## CuGa2SiN4 [P-6m2], neutral Si vacancy, 32-atom cell
DFT (PBE) results
remark: doubtful: the cell isn't fully relaxed
electronic density of states near the Fermi level (within about 0.4 eV): 0.401 states/eV per atom

## orthorhombic titanium monosilicide [Cmmm], +1.2% biaxial strain in the (100) plane
DFT (PBEsol) results
electronic density of states near the Fermi level (within about 0.4 eV): 0.597 states/eV per atom